First-principles data

Crystal & Space group & Functional & Electron effective mass m* [mₑ] \\
\hline
Sn₂BiTaO₆ & Pmm2, No. 25 & GGA-PBE & 0.64 \\